First-principles data

HSE06@PBE predicts that a (100) slab of tetragonal GaAlTeO6 [P-421m, no. 113] (9.1 Å film) has an electron affinity χ of 6.39 eV.